## KNiCrF6 in F-43m
r²SCAN+U+rVV10 results
calculated VBM–CBM gap: 3.58 eV

## Zr4PtGa12 in Im-3m
r2SCAN meta-GGA results
formation enthalpy: -0.49 eV per atom

## BiSeI in Pnma
r²SCAN with spin-orbit coupling results
r2SCAN spin splitting at the valence band maximum: 0.000 meV
Rashba spin-orbit coupling strength at the top of the valence band in r2SCAN: 0.00 eV Å
CB-edge spin splitting Δ_c from r2SCAN: 0.000 meV
CBM Rashba splitting parameter calculated with r²SCAN: 0.00 eV Å
valley splitting Δ_v of the valence band edge at the r²SCAN level: 0.000 meV

## Bi3InTe6 in R3m
r²SCAN+rVV10 results
crystallographic density D_x: 7.35 g/cm3
formation energy with respect to competing phases: 9 meV atom⁻¹
cohesive energy: 2.83 eV per atom

## BaZnSn in P4/nmm
r2SCAN meta-GGA results
formation enthalpy: -0.60 eV per atom

## Cs2CrI3Br in Fmm2
r²SCAN+U results
formation enthalpy: -1.34 eV per atom

## K3Mo2Cl12 in P2
r²SCAN+U+rVV10 results
magnetic moment per atom: 0.00 μ_B/atom

## BaSi6ON8 in Pnnm, gap: G0W0, wavelength: 589, thickness: 500
r²SCAN with independent particles and G0W0's gap, at 589 nm results
real part of the refractive index at 589 nm (provided the direct gap exceeds the photon energy): 1.92
birefringence at 589 nm (if below the direct band gap): 0.018

## SrPt2Al in Cmcm
GGA-PBE results
crystallographic density D_x: 9.70 g/cm3
cohesive energy: 4.89 eV per atom
DOS at E_F: 0.41 per eV per atom

## Ba3Au in R-3c
r2SCAN meta-GGA results
volume per atom: 53.9 Å³/atom

## RbOH·H2O in Cmc21
HSE06 hybrid DFT results
calculated VBM–CBM gap: 6.14 eV

## Th3Pt3As4 in Imm2
r²SCAN+rVV10 results
crystallographic density D_x: 11.95 g/cm3
formation energy with respect to competing phases: 134 meV atom⁻¹
cohesive energy: 6.14 eV per atom
DOS at E_F: 0.39 per eV per atom

## NiAs-type cobalt monoselenide
r2SCAN meta-GGA results
crystallographic density D_x: 7.32 g/cm3
formation energy with respect to competing phases: 85 meV atom⁻¹
cohesive energy: 3.85 eV per atom
DOS at E_F: 0.51 per eV per atom
observed: density = 7.7 g/cm³ (freboldite, calculated from X-ray cell), cohesive energy = 721 kJ/mol (heats of formation)

## BaMg2F6 in Fm-3m
HSE06 hybrid DFT results
calculated minimum direct energy gap: 9.65 eV

## Gd2B4C in Immm
r2SCAN meta-GGA results
modulus of rigidity (G): 126.3 GPa
tensile modulus: 300 GPa

## La2CoFeO6 in C2/m
r²SCAN+U results
crystallographic density D_x: 6.84 g/cm3